Calculations on RaCO3 [P63mc] with DFT-r2SCAN yield a volume of 16 Å³ per atom.

Calculations on PaSb2 [P4/nmm] with DFT-r2SCAN yield an energy of formation of -0.6 eV per atom.

Calculations on C2K3Pt [P-31m] with DFT-r2SCAN yield a density of 3.08 g/cm³, an energy above competing phases of 36 meV/atom, a cohesive energy of 4.02 eV/atom and a states at Fermi level of 0.11 per eV per atom.

Calculations on SrCa7Pd2 [P4mm] with DFT-r2SCAN yield a net moment of 0.0 μB per atom.

Calculations on Zn2TiO4 [P4122] with DD-r²SCANH with spin-orbit coupling yield an excess of the least direct gap over the band gap by DD-r2SCANH of 0.00 eV.

Calculations on BiAlTe [R-3m] with HSE06+D3 yield a volume of 32 Å³ per atom.

With r²SCAN+rVV10, we obtain for NaTlI [Cmcm] a least plasma energy over polarisations of 0.02 eV, a share of sunlight that a flat surface absorbs of 49 %, a plasmonic quality −ε1/ε2 at 633 nm of 0.00, a reflectance at 633 nm of 44 %, a contrast of the reflectance between polarisations at 633 nm of 28 points and a transmittance of daylight through a film 10 nm thick of 73 %.

With r²SCAN, averaged at 300 K, we obtain for LiIn2SbO6 [Pmn21] a mean hole mass of 2.49 mₑ.

With DFT-r2SCAN, we obtain for B2CY [R-3m] a volume of 11 Å³ per atom.

With r²SCAN+rVV10, we obtain for Cu2Li2NaS3 [P-3m1] an energy of formation of -0.9 eV per atom.

With an optimally tuned hybrid with spin-orbit coupling, we obtain for Cl2Pb [Fm-3m] a calculated band gap of 4.5 eV. Measurements on Cl2Pb (orthorhombic, Pnma) find a band gap of 4.88 eV (298 K).

With G0W0 with spin-orbit coupling, we obtain for GaAsP2O8 [P1] a calculated band gap of 7.4 eV.

Calculations on AuO2Y [R-3m] with DFT-r2SCAN yield a mean electron mass of 0.44 electron masses.

With a calculation of effective masses (r²SCAN on HSE06's structure, without spin-orbit coupling), we obtain for K2LuScS4 [P-3m1] (remark: or more) a hole mass in the heaviest direction of 50 mₑ.

Calculations on BBaC3N3 [R-3c] with DFT-HSE06 yield a calculated band gap of 2.9 eV.

Calculations on In2Se4Zn [P63mc] with HSE06+D3 yield a calculated least direct gap of 0.83 eV, a density of 5.72 g/cm³ and an energy above competing phases of 70 meV/atom. Experimentally, In2Se4Zn (defect chalcopyrite, I-4) has a density of 5.44 g/cm³. Experimentally, In2Se4Zn (phase not stated) has a smallest direct gap of 2.0 eV.

With Boltzmann equation in PET-MAD, on a structure that the potential relaxed and DFT didn't, we obtain for AsNaZn [F-43m] (temperature: 300, grain: 50) a mean lattice thermal conductivity at 300 K by the Boltzmann equation in a learned potential of 1.58 W/(m K), a lattice thermal conductivity in its best direction at 300 K by the Boltzmann equation in a learned potential of 1.58 W/(m K), a lattice thermal conductivity in its worst direction at 300 K by the Boltzmann equation in a learned potential of 1.58 W/(m K), a ratio of the best direction's lattice thermal conductivity to the worst's at 300 K by the Boltzmann equation in a learned potential of 1.00, a mean lattice thermal conductivity with one isotope of each element at 300 K by the Boltzmann equation in a learned potential of 1.59 W/(m K) and a mean width of the phonons, as a share of their frequency, at 300 K by the Boltzmann equation in a learned potential of 5.8 %.

Calculations on CuGeMgPd [F-43m] with DFT-r2SCAN yield a density of 7.57 g/cm³, a cohesive energy of 3.69 eV/atom and a states at Fermi level of 0.271 per eV per atom.

Calculations on AgCaCd [Pnma] with DFT-PBEsol yield a volume of 23 Å³ per atom.

Calculations on ThFe2 [Fd-3m] with DFT-PBEsol yield a phonon-limited resistivity at 300 K along the best direction of 54.19 μΩ cm, a mean spin polarisation of a current that phonons alone scatter of 44 %, a size of the mean spin polarisation of a current that phonons alone scatter of 44 % and a largest spin polarisation along any direction of a current that phonons alone scatter of 44 %.

With DFT-r2SCAN, we obtain for Al15AsO24 [R3] a calculated band gap of 4.1 eV.

Calculations on Ir2LiO6 [R3] with DFT-r2SCAN yield a volume of 10 Å³ per atom.

With r²SCAN with independent particles and r²SCAN's gap, we obtain for AgGaS3Zn [Cm] an electronic permittivity by independent particles of 6.30 and a spread of the onset of absorption between polarisations of 0.63 eV.

With DFT-HSE06, we obtain for AsBr2Ga3Te2 [P3m1] a calculated band gap of 1.6 eV.

Calculations on CaHgPb2 [P4/mmm] with r²SCAN, for the best-conducting or the mean polarisation yield an energy of the lowest plasmon for the best-conducting or the mean polarisation of 12.07 eV.

With DFT-r2SCAN, we obtain for AuI4NaO12 [P1] an electronic permittivity by r2SCAN of 4.10.

Calculations on I4ScZr [Cm] with r²SCAN+rVV10 yield a volume of 33 Å³ per atom.

With r²SCAN+D4, we obtain for NOBrF6 [P1] a density of 2.84 g/cm³.

With DFT-r2SCAN, we obtain for B2Rh3Tm [P6/mmm] a mean linear thermal expansion at 300 K in the full quasi-harmonic approximation by r2SCAN of 10.8 10⁻⁶/K.

With r²SCAN+rVV10, we obtain for ClIn [Cmcm] a mean electron mass of 0.38 electron masses.

With DFT-r2SCAN, we obtain for AlSnSbO6 [P312] a mean electron mass of 0.27 electron masses.

Calculations on O6PaRa2Rh [Fm-3m] (temperature: 300) with Boltzmann equation in PET-MAD (on a structure that the potential relaxed and DFT didn't) yield a mean lattice thermal conductivity at 300 K by the Boltzmann equation in a learned potential of 4.80 W/(m K), a lattice thermal conductivity in its best direction at 300 K by the Boltzmann equation in a learned potential of 4.80 W/(m K), a lattice thermal conductivity in its worst direction at 300 K by the Boltzmann equation in a learned potential of 4.80 W/(m K), a ratio of the best direction's lattice thermal conductivity to the worst's at 300 K by the Boltzmann equation in a learned potential of 1.00, a mean lattice thermal conductivity with one isotope of each element at 300 K by the Boltzmann equation in a learned potential of 4.80 W/(m K) and a mean width of the phonons, as a share of their frequency, at 300 K by the Boltzmann equation in a learned potential of 2.6 %.